| Formula | Symmetry | Case | Functional | Remark | Result |
|---|---|---|---|---|---|
| α-quartz SiO2 | No. 154 | Al interstitial migration, charge state +3 | hybrid DFT (HSE06) | - | migration energy barrier along the [0 0 1] direction 0.17 eV |
| zinc-blende InP | - | diffusion of P-site As via P vacancies, charge state +1 | RPA+ on HSE06's orbitals | The program warned of gap_may_close; this method missed its lab check | migration energy for three-dimensional diffusion 2.42 eV |
| zinc-blende BAs | - | H interstitial migration, charge state -1 | DFT (r2SCAN) | this method missed its lab check | migration energy for three-dimensional diffusion 1.00 eV |
| diamond-cubic C | - | Ga interstitial migration, charge state +1 | hybrid DFT (HSE06) | In earlier runs, with structures that HSE06 relaxed itself, its barrier was 3.43 eV, so r2SCAN's may not suit this or the later methods | diffusion barrier along [0 1 1] 3.53 eV |